r²SCAN+rVV10 gives the band of the bend of SiH bonded to three Ru (mixed with the antisymmetric stretch of H bonded to Ru and Si; the 2nd highest in wavenumber of 3 such; one mode per cell) at the reacting site before the step Cl* + SiH3* → SiH3Cl (earlier: SiH3Cl dissociates at its bond to Cl) on clean (0001) surface of ruthenium (cell area 1.0 nm²) (remark: such values missed their lab check in r2SCAN+rVV10) a vibrational frequency in the harmonic approximation of 573 cm^-1 and a harmonic freq. (deuterated, H → D) of 433 cm^-1.
r²SCAN+rVV10 gives the band of the bend of CH bonded to two C and Ru (mixed with the wag of CH2 bonded to two C; the 2nd highest in wavenumber of 8 such; one mode per cell) at the reacting site after the step Ru(chd)(CO)3 → Ru(chd)(CO)2* + CO (chd = 1,3-cyclohexadiene) on OH-terminated α-cristobalite SiO2(101) with 4.9 single Si-OH groups per nm² (cell area 1.6 nm²) (remark: such values missed their lab check in r2SCAN+rVV10; the product may have lower forms) a vibrational frequency in the harmonic approximation of 1350 cm^-1 and a harmonic freq. (deuterated, H → D) of 1167 cm^-1.
DFT-PBEsol gives the band of the scissor of CH2 bonded to two C (one mode per cell) at the reacting site after the step Si-H* + Ru(EtCp)(dmpd) → Si-Ru(EtCp)* + Hdmpd (dmpd = 2,4-dimethylpentadienyl) on 2×1-reconstructed (100) face of silicon with one hydrogen atom chemisorbed on every dimer atom (cell area 1.2 nm²) (remark: the product may have lower forms) a vibrational frequency in the harmonic approximation of 1390 cm^-1.
r²SCAN+rVV10 predicts that the band of the Hf-N stretch of NH2 bonded to Hf (mixed with the rock of CH3 bonded to N; 2 modes per cell) at the reacting site before the step N-Hf(NH2)(NMe2)2* + NH3 → N-Hf(NH2)2(NMe2)* + HNMe2 (earlier: Hf(NMe2)4 binds at N-H and loses NMe2 as HNMe2, then NH3 replaces the grafted group's NMe2 with NH2, releasing HNMe2) on β-Si3N4(0001) with 6.0 NH2/nm² and 6.0 NH/nm² (cell area 1.5 nm²) (remark: such values missed their lab check in r2SCAN+rVV10; less sure, as it couples to atoms that were held) has an intensity-weighted ⟨ν̃_harm⟩ of 522 cm^-1 and a harmonic freq. (deuterated, H → D) of 470 cm^-1.